Calculations on Ni2B (space group I4/mcm) (-2% biaxial strain in the (001) plane) with r2SCAN (remark: without LO-TO splitting) yield a top zone-centre optical mode of 530 cm^-1.